DFT results

When orthorhombic HfSnO$_{4}$ [Cmmm] is calculated with PET-MAD-S 1.6+D3(BJ) (machine-learned potential) (remark: without LO-TO splitting), the top zone-centre optical mode is 786 cm^-1.
When orthorhombic SbNS$_{2}$Cl$_{6}$ [Immm] is calculated with PBEsol+D3 (remark: without LO-TO splitting), the top zone-centre optical mode is 1516 cm^-1.
When trigonal Ga$_{3}$PSb$_{2}$ [P3m1] (+4.5% shear, axes [0001] and [11$\bar{2}$0]) is calculated with PBEsol (remark: without LO-TO splitting), the top zone-centre optical mode is 338 cm^-1.
When cubic double perovskite Sr$_{2}$AlNbO$_{6}$ (+1.5% [111] uniaxial strain) is calculated with r2SCAN (remark: without LO-TO splitting), the top zone-centre optical mode is 839 cm^-1.
We ran r2SCAN+D3(BJ) on Sb4Se3 [R-3m] (at 1 GPa) (remark: without LO-TO splitting) and found that its top zone-centre optical mode is 202 cm^-1.
When monoclinic Ca$_{2}$VAsO$_{7}$ [Cm] (+1% strain along [100], no Poisson relaxation) is calculated with r2SCAN (remark: without LO-TO splitting), the top zone-centre optical mode is 928 cm^-1.
When trigonal HfWN [P31m] is calculated with MACE-MPA-0 (machine-learned potential) (remark: without LO-TO splitting), the top zone-centre optical mode is 432 cm^-1.
We ran MACE-MPA-0 (machine-learned potential) on trigonal Au$_{2}$CuAl$_{3}$ [P$\bar{3}$m1] (remark: without LO-TO splitting) and found that its top zone-centre optical mode is 247 cm^-1.
We ran N12 on Rb2Mg2AsSb [P4mm] (remark: without LO-TO splitting) and found that its top zone-centre optical mode is 269 cm^-1.
When orthorhombic P$_{4}$Se$_{3}$ [Pnma] (lattice fixed to that of As$_{4}$Se$_{3}$) is calculated with r2SCAN+D3(BJ) (remark: without LO-TO splitting), the top zone-centre optical mode is 489 cm^-1.
We ran PBEsol on orthorhombic BiAuOSe [Cmme] (lattice fixed to that of YAuOSe) (remark: without LO-TO splitting) and found that its top zone-centre optical mode is 419 cm^-1.
When orthorhombic ordered Mg$_{0.25}$Cd$_{0.75}$S$_{0.75}$Te$_{0.25}$ [Pmn2$_{1}$] is calculated with PBEsol (remark: without LO-TO splitting), the top zone-centre optical mode is 337 cm^-1.